Calculated properties

crystal; space group; system; theory; remark; result
ordered Hf0.5Zr0.5O2; No. 7; strontium substitutional on hafnium, total magnetic moment 0 μB for q = 0 and 1 μB for q = -1; DFT-r2SCAN; one charge is never the lowest (negative U); "mass-weighted displacement ΔQ between the charge states (0/-1) 6.50 amu^½ Å; largest displacement of an atom between the charge states (0/-1) 0.40 Å"
zinc-blende GaAs; F-43m; Zn on Ga's site next to a vacancy of Ga, net spin 1 μB at charge -1 and 0 μB at charge -2; DFT-HSE06; "the same atoms are lower as another defect; the spin is unsure; the pair isn't bound at some charges"; "mass-weighted displacement ΔQ between the charge states (-1/-2) 3.44 amu^½ Å; largest displacement of an atom between the charge states (-1/-2) 0.18 Å"
alpha-Al2O3; R-3c; C on O's site, net spin 1 μB at charge +3 and 0 μB at charge +2; DFT-r2SCAN; it has rearranged away from the named sites; "mass-weighted displacement ΔQ between the charge states (+3/+2) 1.56 amu^½ Å; largest displacement of an atom between the charge states (+3/+2) 0.21 Å"
monoclinic HfO2; -; vacancy-hydrogen pair (Va_O–H_i), O site, CN = 3 (Hf), d_avg = 2.08 Å, M = 0 μB (q = +1), 1 μB (q = 0); HISS; one charge is never the lowest (negative U); "mass-weighted displacement ΔQ between the charge states (+1/0) 2.37 amu^½ Å; largest displacement of an atom between the charge states (+1/0) 0.13 Å"